DFT results

When N on Si's site near the interface of pseudomorphic Si0.75Ge0.25 on Si(001) (2.4 Å into the Si0.75Ge0.25 from interface 1, at a site bonded to 4 Si) is calculated with HISS (remark: one site in one model; the same calculation in HSE06 missed its lab check), the (+1/0) charge transition level above the VBM of Si0.75Ge0.25 is 0.18 eV and the (0/-1) charge transition level above the VBM of Si0.75Ge0.25 is 0.89 eV.